Calculations on monoclinic Ca2Mg5Si8O24H2 in C2/m with r²SCAN+D3 yield a computed E_gap of 5.85 eV.
With r²SCAN+rVV10, we obtain for EuBiW2O9 in Pnma a computed E_gap of 0.44 eV.
Calculations on rhombohedral rubidium metaborate (RbBO2) in R-3c with r²SCAN0 yield a computed E_gap of 6.73 eV.
With HSE06+D3, we obtain for tetragonal erbium phosphate (ErPO4) in I41/amd (remark: 4f levels left out) a computed E_gap of 8.24 eV.